{"formula": "Si3H8 adsorbed on Si-terminated tetragonal MoSi2(112) precovered with 2.4 (CH3)3CN per nm²", "case": "1.65 nm² cell", "xc": "rev-vdW-DF2", "largest Si-H bond length inside the adsorbate [angstrom]": 1.50, "d_Si–Si of the adsorbed species [angstrom]": 2.35}
{"formula": "Si3H8 adsorbed on Si-terminated IrSi(011) (axes b < a < c) precovered with 7.6 Cl per nm²", "case": "1.57 nm² cell", "xc": "rev-vdW-DF2", "largest Si-H bond length inside the adsorbate [angstrom]": 1.50, "d_Si–Si of the adsorbed species [angstrom]": 2.35}